Compound; Case; Method; Remark; Vapour-phase mole fraction at the temperature where the vapour pressure reaches 1 Torr
gaseous Al2(C11H23NO3)2(Me)2 in the saturated vapor over solid Al2(C11H23NO3)2(Me)2 (C11H23NO3 has SMILES COCCN(CC(C)(C)[O-])CC(C)(C)[O-]); molecular crystal, SG P-1, 1 f.u./primitive cell; r2SCAN-D4//rev-vdW-DF2; "the same calculation in rev-vdW-DF2 missed its lab check on differences between like compounds; melting and decomposition are ignored; this method overstates metal-organics' vapor pressures, on average over tenfold"; 1
gaseous In2(C4H11OSi)2(CH2SiMe3)4 in the saturated vapor over solid In2(C4H11OSi)2(CH2SiMe3)4 (C4H11OSi has SMILES C[Si](C)(C)C[O-], CH2SiMe3 has SMILES C[Si](C)(C)[CH2-]); molecular crystal, space group P-1, Z = 2 in the primitive cell, hypothetical structure based on the Ga analogue; rev-vdW-DF2; "this method missed its lab check on differences between like compounds; melting and decomposition are ignored; this method overstates metal-organics' vapor pressures, on average over tenfold; a very soft mode may overstate the entropy and pressure; this functional's sublimation energies depend on the pseudopotentials"; 1
gaseous InC8H18NO in the saturated vapor over solid In2(C6H12NO)2(Me)4 (C6H12NO has SMILES CC([O-])=NC(C)(C)C); molecular crystal, space group P-1, hypothetical packing copied from the Al analogue; PBE0-D4//rev-vdW-DF2; "the same calculation in rev-vdW-DF2 missed its lab check on differences between like compounds; melting and decomposition are ignored; this method overstates metal-organics' vapor pressures, on average over tenfold"; 0.37
gaseous GaC7H16N in the saturated vapor over solid Ga2(C5H10N)2(Me)4 (C5H10N has SMILES [NH-]C1CCCC1); molecular crystal, space group P21, hypothetical packing copied from the Al analogue; r2SCAN+rVV10//rev-vdW-DF2; "the same calculation in rev-vdW-DF2 missed its lab check on differences between like compounds; melting and decomposition are ignored"; 6.7e-06
gaseous GaC6H16NO in the saturated vapor over solid Ga2(C2H6NO)2(Et)4 (C2H6NO has SMILES NCC[O-]); molecular crystal, space group P21/c, 2 formula units per primitive cell, hypothetical packing copied from the Al analogue; PBE0-D4//rev-vdW-DF2; "the same calculation in rev-vdW-DF2 missed its lab check on differences between like compounds; melting and decomposition are ignored; this method overstates metal-organics' vapor pressures, on average over tenfold; the molecule's bonding changes as it leaves the crystal"; 0.063
gaseous Zn2(C17H32N3)2(Et)2 in the saturated vapor over solid Zn2(C17H32N3)2(Et)2 (C17H32N3 has SMILES CCN(CC)C(=NC1CCCCC1)[N-]C1CCCCC1); molecular crystal, space group P-1; rev-vdW-DF2; "this method missed its lab check on differences between like compounds; melting and decomposition are ignored; this method overstates metal-organics' vapor pressures, on average over tenfold; a very soft mode may overstate the entropy and pressure; this functional's sublimation energies depend on the pseudopotentials"; 0.00029